Computed values

Q: What does r2SCAN give for FeGa (P6/mmm)?
A: The B0 is 117 GPa.